Computed values

AgKLuTe₃ (space group P2₁/m, No. 11) was studied in r2SCAN+rVV10, where its average QTAIM atomic volume of K equals 22.1 Å^3, its average QTAIM atomic volume of Ag equals 21.2 Å^3, its average QTAIM atomic volume of Lu equals 15.5 Å^3 and its average QTAIM atomic volume of Te equals 44.4 Å^3. PdSr (space group P6₃/mmc, No. 194) was studied in DFT (r2SCAN), where its average QTAIM atomic volume of Sr equals 21.5 Å^3 and its average QTAIM atomic volume of Pd equals 34.6 Å^3. Within r2SCAN+rVV10, K3Ba2PaSe6 (space group C2/m) is found to have an average QTAIM atomic volume of K of 22.7 Å^3, an average QTAIM atomic volume of Ba of 28.2 Å^3, an average QTAIM atomic volume of Pa of 20.4 Å^3 and an average QTAIM atomic volume of Se of 42.7 Å^3. F₆MnNaRb₂ (space group I4/mmm, No. 139) was studied in r2SCAN+U, where its average QTAIM atomic volume of Rb equals 23.5 Å^3, its average QTAIM atomic volume of Na equals 7.8 Å^3, its average QTAIM atomic volume of Mn equals 7.4 Å^3 and its average QTAIM atomic volume of F equals 14.7 Å^3. Within DFT (r2SCAN), Fe4Pt5Al (space group P4/mmm) is found to have an average QTAIM atomic volume of Fe of 10.2 Å^3, an average QTAIM atomic volume of Pt of 18.9 Å^3 and an average QTAIM atomic volume of Al of 4.4 Å^3. Within DFT (r2SCAN), BaCr₂O₈Tl₂ (space group R-3m, No. 166) is found to have an average QTAIM atomic volume of Tl of 25.2 Å^3, an average QTAIM atomic volume of Ba of 24.0 Å^3, an average QTAIM atomic volume of Cr of 7.1 Å^3 and an average QTAIM atomic volume of O of 15.5 Å^3. ammonium metaarsenite (space group P2₁/c, No. 14) was studied in r2SCAN+rVV10, where its average QTAIM atomic volume of N equals 16.0 Å^3, its average QTAIM atomic volume of H equals 2.3 Å^3, its average QTAIM atomic volume of As equals 18.7 Å^3 and its average QTAIM atomic volume of O equals 15.0 Å^3. Within DFT (r2SCAN), CsF₇K₂Mg₂ (space group I4/mmm, No. 139) is found to have an average QTAIM atomic volume of Cs of 26.3 Å^3, an average QTAIM atomic volume of K of 19.1 Å^3, an average QTAIM atomic volume of Mg of 4.7 Å^3 and an average QTAIM atomic volume of F of 14.8 Å^3. Within DFT (r2SCAN), CuPdV (space group P4/nmm, No. 129) is found to have an average QTAIM atomic volume of V of 11.3 Å^3, an average QTAIM atomic volume of Pd of 17.0 Å^3 and an average QTAIM atomic volume of Cu of 11.6 Å^3. Li2YbGeOS3 (space group Cm) was studied in DFT (r2SCAN), where its average QTAIM atomic volume of Li equals 3.5 Å^3, its average QTAIM atomic volume of Yb equals 17.1 Å^3, its average QTAIM atomic volume of Ge equals 11.1 Å^3, its average QTAIM atomic volume of O equals 17.2 Å^3 and its average QTAIM atomic volume of S equals 29.5 Å^3. Within DFT (r2SCAN), ScZrIrCu (space group F-43m) is found to have an average QTAIM atomic volume of Sc of 10.3 Å^3, an average QTAIM atomic volume of Zr of 13.8 Å^3, an average QTAIM atomic volume of Ir of 27.6 Å^3 and an average QTAIM atomic volume of Cu of 17.1 Å^3. Within DFT (r2SCAN), B2 LuMg (space group Pm-3m) is found to have an average QTAIM atomic volume of Lu of 26.3 Å^3 and an average QTAIM atomic volume of Mg of 25.1 Å^3. Within DFT (r2SCAN), Mn₆PtRh (space group P4/mmm, No. 123) is found to have an average QTAIM atomic volume of Mn of 12.1 Å^3, an average QTAIM atomic volume of Rh of 19.1 Å^3 and an average QTAIM atomic volume of Pt of 21.6 Å^3. Within DFT (r2SCAN), La4RhPt3 (space group Pmm2) is found to have an average QTAIM atomic volume of La of 21.8 Å^3, an average QTAIM atomic volume of Rh of 26.0 Å^3 and an average QTAIM atomic volume of Pt of 28.5 Å^3. Ca₂GaGe₃Zn₄ (space group P-4m2, No. 115) was studied in DFT (r2SCAN), where its average QTAIM atomic volume of Ca equals 14.4 Å^3, its average QTAIM atomic volume of Zn equals 16.7 Å^3, its average QTAIM atomic volume of Ga equals 20.1 Å^3 and its average QTAIM atomic volume of Ge equals 24.4 Å^3. Within DFT (r2SCAN), La₃Ni₂Si₄ (space group C2/m, No. 12) is found to have an average QTAIM atomic volume of La of 22.1 Å^3, an average QTAIM atomic volume of Ni of 18.1 Å^3 and an average QTAIM atomic volume of Si of 21.7 Å^3.